DFT results

- decomposition of surface-bound RuO$_3$ to surface-bound RuO$_2$ and O on Ru(0001) with 3.9 coadsorbed C atoms per nm², supercell area of 1.02 nm²: harmonic transition-state theory on r2SCAN+rVV10//rev-vdW-DF2 (remark: the same calculation in rev-vdW-DF2 missed its lab check on clean surfaces' barriers; the layer rearranges into a higher form than its reference, and a lower one may exist; an adsorbed state may be short-lived; the search may have missed a lower arrangement of the layer) log10 of the forward rate constant in s⁻¹ (200 °C) 10.7, log10 of the forward rate constant in s⁻¹ (300 °C) 11.2, log10 of the forward rate constant in s⁻¹ (400 °C) 11.5
- c-C5* → CCCCC* step on the Rh (111) facet, ring-C5: a ring of bare carbon atoms: harmonic transition-state theory on r2SCAN+rVV10//rev-vdW-DF2 (remark: the same calculation in rev-vdW-DF2 missed its lab check on barriers; the slab's lower magnetic state isn't used) log10 of the forward rate constant in s⁻¹ (200 °C) 10.5, log10 of the forward rate constant in s⁻¹ (300 °C) 11.0, log10 of the forward rate constant in s⁻¹ (400 °C) 11.3, log10 of the backward rate constant in s⁻¹ (300 °C) -6.1
- CH$_2$CCHC(ads) → CHCCHC(ads) + H(ads) on the Ni(111) surface: harmonic transition-state theory on r2SCAN+rVV10//rev-vdW-DF2 (remark: the same calculation in rev-vdW-DF2 missed its lab check on barriers) log10 of the forward rate constant in s⁻¹ (200 °C) 8.9, log10 of the forward rate constant in s⁻¹ (300 °C) 9.6, log10 of the forward rate constant in s⁻¹ (400 °C) 10.1, log10 of the backward rate constant in s⁻¹ (300 °C, per site at unit coverages) 6.0
- process Ti(NH)F(a) → Ti(HF)N(a) at the N/Ti-terminated TiN(100) surface: harmonic transition-state theory on r2SCAN+rVV10//rev-vdW-DF2 (remark: the same calculation in rev-vdW-DF2 missed its lab check on barriers; probably too high; no saddle, and the path may rise further; a reactant or product has no intact minimum) log10 of the forward rate constant in s⁻¹ (200 °C) -17.6, log10 of the forward rate constant in s⁻¹ (300 °C) -12.0, log10 of the forward rate constant in s⁻¹ (400 °C) -8.1
- Al(CH$_3$)Cl(ads) → Al(CH$_3$)(ads) + Cl(ads) on RhAl(110) with mixed Al/Rh termination: harmonic transition-state theory on rev-vdW-DF2 (remark: this method missed its lab check on barriers) log10 of the forward rate constant in s⁻¹ (200 °C) 11.8, log10 of the forward rate constant in s⁻¹ (300 °C) 11.9, log10 of the forward rate constant in s⁻¹ (400 °C) 12.0, log10 of the backward rate constant in s⁻¹ (300 °C, per site at unit coverages) 11.2
- CH$_2$NC(CH$_3$)NC(ads) → CHNC(CH$_3$)NC(ads) + H(ads) on the Ir(111) surface: harmonic transition-state theory on rev-vdW-DF2 (remark: this method missed its lab check on barriers) log10 of the forward rate constant in s⁻¹ (200 °C) 9.3, log10 of the forward rate constant in s⁻¹ (300 °C) 10.0, log10 of the forward rate constant in s⁻¹ (400 °C) 10.5, log10 of the backward rate constant in s⁻¹ (300 °C, per site at unit coverages) 7.3
- SiF$_2$I(ads) → SiF$_2$(ads) + I(ads) on CoSi(100) with mixed Co/Si termination: harmonic transition-state theory on RPBE//rev-vdW-DF2 log10 of the forward rate constant in s⁻¹ (200 °C) 11.3, log10 of the forward rate constant in s⁻¹ (300 °C) 11.6, log10 of the forward rate constant in s⁻¹ (400 °C) 11.8, log10 of the backward rate constant in s⁻¹ (300 °C, per site at unit coverages) 11.7
- reaction Mo(Cp)* → Mo* + (Cp)* on Si-terminated Mo3Si(110): harmonic transition-state theory on r2SCAN+rVV10//rev-vdW-DF2 (remark: the same calculation in rev-vdW-DF2 missed its lab check on barriers) log10 of the forward rate constant in s⁻¹ (200 °C) -16.0, log10 of the forward rate constant in s⁻¹ (300 °C) -10.9, log10 of the forward rate constant in s⁻¹ (400 °C) -7.3, log10 of the backward rate constant in s⁻¹ (300 °C, per site at unit coverages) 8.8
- the reaction CCCHCHCC* → CCHCHCC* + C* on Mo(321): harmonic transition-state theory on r2SCAN+rVV10//rev-vdW-DF2 (remark: the same calculation in rev-vdW-DF2 missed its lab check on barriers) log10 of the forward rate constant in s⁻¹ (200 °C) 2.3, log10 of the forward rate constant in s⁻¹ (300 °C) 4.1, log10 of the forward rate constant in s⁻¹ (400 °C) 5.5, log10 of the backward rate constant in s⁻¹ (300 °C, per site at unit coverages) 0.9
- formation of OH* and adsorbed atomic carbon from COH* on Al-terminated gamma-TiAl(110): harmonic transition-state theory on optB88-vdW//rev-vdW-DF2 (remark: the same calculation in rev-vdW-DF2 missed its lab check on barriers) log10 of the forward rate constant in s⁻¹ (200 °C) 12.6, log10 of the forward rate constant in s⁻¹ (300 °C) 12.7, log10 of the forward rate constant in s⁻¹ (400 °C) 12.7, log10 of the backward rate constant in s⁻¹ (300 °C, per site at unit coverages) -1.7
- reaction AlH3(N(CH3)3)* → AlH2(N(CH3)3)* + H* on Al-terminated θ-CuAl2(001) precovered with 2.2 acac per nm², 1.83 nm² cell, acac: acetylacetonate: harmonic transition-state theory on rev-vdW-DF2 (remark: this method missed its lab check on clean surfaces' barriers; the surface itself rearranges; the layer rearranges into a higher form than its reference, and a lower one may exist; the layer has a lower arrangement that the search missed; the barrier may be too high, as the path starts above the reactants' lowest state; may be too fast, as any rise to the separated fragments isn't counted) log10 of the forward rate constant in s⁻¹ (200 °C) 0.1, log10 of the forward rate constant in s⁻¹ (300 °C) 2.4, log10 of the forward rate constant in s⁻¹ (400 °C) 4.0
- CH$_4$(ads) → CH$_3$(ads) + H(ads) on Si-terminated C54-phase TiSi$_2$(111): harmonic transition-state theory on RPBE//rev-vdW-DF2 log10 of the forward rate constant in s⁻¹ (200 °C) -7.3, log10 of the forward rate constant in s⁻¹ (300 °C) -4.4, log10 of the forward rate constant in s⁻¹ (400 °C) -2.4, log10 of the backward rate constant in s⁻¹ (300 °C, per site at unit coverages) 2.1, log10 of the reaction probability per collision from the gas (300 °C) -17.5
- reaction between adsorbed Al(CH$_3$CH(CH$_2$)CH$_3$)2 and adsorbed TiCl$_4$ yielding Al(CH$_3$CH(CH$_2$)CH$_3$)2Cl and TiCl$_3$ adsorbates on aluminum-terminated Al$_3$Ti(110): harmonic transition-state theory on RPBE//rev-vdW-DF2 (remark: further bonds break past the saddle) log10 of the forward rate constant in s⁻¹ (200 °C, per site at unit coverages) 3.4, log10 of the forward rate constant in s⁻¹ (300 °C, per site at unit coverages) 5.0, log10 of the forward rate constant in s⁻¹ (400 °C, per site at unit coverages) 6.1, log10 of the backward rate constant in s⁻¹ (300 °C, per site at unit coverages) 8.5
- SiHCl$_3$(ads) → SiCl$_3$(ads) + H(ads) on Si-terminated CoSi$_2$(111): harmonic transition-state theory on RPBE//rev-vdW-DF2 (remark: the reactant is unbound in this method, so this means little) log10 of the forward rate constant in s⁻¹ (200 °C) 5.4, log10 of the forward rate constant in s⁻¹ (300 °C) 6.6, log10 of the forward rate constant in s⁻¹ (400 °C) 7.5
- reaction Mo((CH3)3CNH)(NH)* → Mo((CH3)3CNH)N* + H* on Mo/N-terminated β-Mo2N(001): harmonic transition-state theory on r2SCAN+rVV10//rev-vdW-DF2 (remark: the same calculation in rev-vdW-DF2 missed its lab check on barriers) log10 of the forward rate constant in s⁻¹ (200 °C) 1.0, log10 of the forward rate constant in s⁻¹ (300 °C) 3.1, log10 of the forward rate constant in s⁻¹ (400 °C) 4.6, log10 of the backward rate constant in s⁻¹ (300 °C, per site at unit coverages) 3.6
- CH$_3$OH(a) → CH$_3$(a) + OH(a) on the tungsten (110) surface: harmonic transition-state theory on RPBE//rev-vdW-DF2 (remark: a structure isn't fully relaxed) log10 of the forward rate constant in s⁻¹ (200 °C) 2.7, log10 of the forward rate constant in s⁻¹ (300 °C) 4.6, log10 of the forward rate constant in s⁻¹ (400 °C) 5.9, log10 of the backward rate constant in s⁻¹ (300 °C, per site at unit coverages) -8.3, log10 of the reaction probability per collision from the gas (300 °C) -9.2
- CH$_3$CH(CH$_3$)NC(CH$_3$)NC(CH$_2$)CH$_2$(ads) → CH$_3$CH(CH$_2$)NC(CH$_3$)NC(CH$_2$)CH$_2$(ads) + H(ads) on the Cu(111) surface: harmonic transition-state theory on rev-vdW-DF2 (remark: this method missed its lab check on barriers) log10 of the forward rate constant in s⁻¹ (200 °C) -0.8, log10 of the forward rate constant in s⁻¹ (300 °C) 1.6, log10 of the forward rate constant in s⁻¹ (400 °C) 3.2, log10 of the backward rate constant in s⁻¹ (300 °C, per site at unit coverages) 7.2
- the reaction Ni(cyclo[C(CHCH3)CHCHCHCH])(EtCp)* → Ni(EtCp)* + cyclo[C(CHCH3)CHCHCHCH]* on Ni/Si-terminated NiSi(111): harmonic transition-state theory on RPBE//rev-vdW-DF2 (remark: the barrier may be far too high, as the path may not begin at the reactant's lowest pose) log10 of the forward rate constant in s⁻¹ (200 °C) 13.0, log10 of the forward rate constant in s⁻¹ (300 °C) 13.1, log10 of the forward rate constant in s⁻¹ (400 °C) 13.1, log10 of the backward rate constant in s⁻¹ (300 °C, per site at unit coverages) -2.6
- the reaction NH2* → NH* + H* on Co(0001): harmonic transition-state theory on rev-vdW-DF2 (remark: this method missed its lab check on barriers) log10 of the forward rate constant in s⁻¹ (200 °C) 7.5, log10 of the forward rate constant in s⁻¹ (300 °C) 8.5, log10 of the forward rate constant in s⁻¹ (400 °C) 9.1, log10 of the backward rate constant in s⁻¹ (300 °C, per site at unit coverages) 3.8
- TiSi(210) surface reaction SiIN(CH$_3$)$_2$* → SiN(CH$_3$)$_2$* + I* (Si-terminated slab, cell edges b < c < a): harmonic transition-state theory on r2SCAN+rVV10//rev-vdW-DF2 (remark: the same calculation in rev-vdW-DF2 missed its lab check on barriers) log10 of the forward rate constant in s⁻¹ (200 °C) 11.9, log10 of the forward rate constant in s⁻¹ (300 °C) 12.0, log10 of the forward rate constant in s⁻¹ (400 °C) 12.1, log10 of the backward rate constant in s⁻¹ (300 °C, per site at unit coverages) 12.4
- reaction Mo(cyclo[CCHCHCHCH])* → Mo* + cyclo[CCHCHCHCH]* on Si-terminated tetragonal MoSi2(112): harmonic transition-state theory on rev-vdW-DF2 (remark: this method missed its lab check on barriers) log10 of the forward rate constant in s⁻¹ (200 °C) -18.3, log10 of the forward rate constant in s⁻¹ (300 °C) -12.6, log10 of the forward rate constant in s⁻¹ (400 °C) -8.6, log10 of the backward rate constant in s⁻¹ (300 °C, per site at unit coverages) 5.2
- H$_2$(ads) + Cl(ads) → HCl(ads) + H(ads) on Al/Co-terminated CoAl(110): harmonic transition-state theory on rev-vdW-DF2 (remark: this method missed its lab check on barriers; only an estimate, as no saddle converged) log10 of the forward rate constant in s⁻¹ (200 °C, per site at unit coverages) -3.0, log10 of the forward rate constant in s⁻¹ (300 °C, per site at unit coverages) -0.7, log10 of the forward rate constant in s⁻¹ (400 °C, per site at unit coverages) 0.8, log10 of the backward rate constant in s⁻¹ (300 °C, per site at unit coverages) 5.8
- the reaction AlCl3F* → AlCl2F* + Cl* on Al-terminated Al3Ta(110): harmonic transition-state theory on r2SCAN+rVV10//rev-vdW-DF2 (remark: the same calculation in rev-vdW-DF2 missed its lab check on barriers) log10 of the forward rate constant in s⁻¹ (200 °C) 12.2, log10 of the forward rate constant in s⁻¹ (300 °C) 12.2, log10 of the forward rate constant in s⁻¹ (400 °C) 12.3, log10 of the backward rate constant in s⁻¹ (300 °C, per site at unit coverages) 10.8
- CH$_3$C(CH$_2$)CH$_3$(ads) → CH$_3$C(CH)CH$_3$(ads) + H(ads) on Si-terminated TaSi$_2$(10$\bar{1}$2): harmonic transition-state theory on optB88-vdW//rev-vdW-DF2 (remark: the same calculation in rev-vdW-DF2 missed its lab check on barriers) log10 of the forward rate constant in s⁻¹ (200 °C) 6.2, log10 of the forward rate constant in s⁻¹ (300 °C) 7.4, log10 of the forward rate constant in s⁻¹ (400 °C) 8.3, log10 of the backward rate constant in s⁻¹ (300 °C, per site at unit coverages) 4.6, log10 of the reaction probability per collision from the gas (300 °C) -3.0
- reaction CH3CH2CH2CH3* → CH3CH2CH2CH2* + H* on Si-terminated ZrSi2(021) (axes c < a < b): harmonic transition-state theory on r2SCAN+rVV10//rev-vdW-DF2 (remark: the same calculation in rev-vdW-DF2 missed its lab check on barriers; the barrier may be too low, as DFT didn't follow the whole path) log10 of the forward rate constant in s⁻¹ (200 °C) -1.4, log10 of the forward rate constant in s⁻¹ (300 °C) 0.8, log10 of the forward rate constant in s⁻¹ (400 °C) 2.3, log10 of the backward rate constant in s⁻¹ (300 °C, per site at unit coverages) -6.7, log10 of the reaction probability per collision from the gas (300 °C) -11.7
- SiF$_4$* dissociation to SiF$_3$* + F* on Si-terminated IrSi(011) (cell axes ordered b < a < c): harmonic transition-state theory on rev-vdW-DF2 (remark: this method missed its lab check on barriers) log10 of the forward rate constant in s⁻¹ (200 °C) 5.8, log10 of the forward rate constant in s⁻¹ (300 °C) 6.8, log10 of the forward rate constant in s⁻¹ (400 °C) 7.6, log10 of the backward rate constant in s⁻¹ (300 °C, per site at unit coverages) -3.9, log10 of the reaction probability per collision from the gas (300 °C) -6.2